Calculated properties

| Formula | Space group | Case | Theory | Result |
|---|---|---|---|---|
| Ca3Pd2Au | No. 123 | - | LDA | density of states within about 0.2 eV of the Fermi level 0.406 states/eV per atom |
| Hf2MnIr | No. 225 | - | r2SCAN | density of states within about 0.2 eV of the Fermi level 0.159 states/eV per atom |
| GeSi5C2 | No. 25 | +3.6% uniaxial strain along [100] | AM05 | volume 15 Å³ per atom |
| 1T-VTe2 | P-3m1 | -4.5% biaxial strain in the (0001) plane | HSE12s | magnetic moment 0.6 μB per atom |